First-principles data

crystal; symmetry; case; method; result; experiment
silicon; Ia-3; +1% biaxial strain parallel to (111), zero out-of-plane strain; modified Tersoff (force field); "strain energy 2.321 meV per atom; direction-averaged in-plane stress σ_ip (positive for tension) 2.018 GPa"; -
ThNa2As2; P-3m1; -; HSE06; theoretical E_g (direct) 2.087 eV; -
GaScCO; P63mc; -; DD-PBE0; theoretical E_g (direct) 3.120 eV; -
rhombohedral lanthanum ferrite; -; uniaxial strain ε = -3% along [0001]; r2SCAN+rVV10; magnetic moment per atom 0.93 Bohr magnetons per atom; unstrained LaFeO3 (orthorhombic perovskite, Pnma): saturation moment per atom 0.0088 μB (single crystal, in a saturating field, weak ferromagnetic moment of canted antiferromagnet)
InBNP; Pmc21; -; PBEsol; heat of formation -0.15 eV/atom; -
SnHfS4; I-4; -; PBEsol; m_e* 0.61 m₀; -
Ti2SiGeO8; I-4m2; -; HISS; minimum optical phonon frequency ω_min at the Γ point (imaginary modes negative) 116.8 cm-1; -
Lu2RuAgC; P4/mmm; -; r2SCAN; "D_calc 10.56 g/cm³; ⟨d_NN⟩ 2.355 Å; unit-cell edge length a 4.820 Å; lattice constant c 3.866 Å; ⟨d_NN⟩ (Lu site, 2-fold coordination) 2.410 Å"; -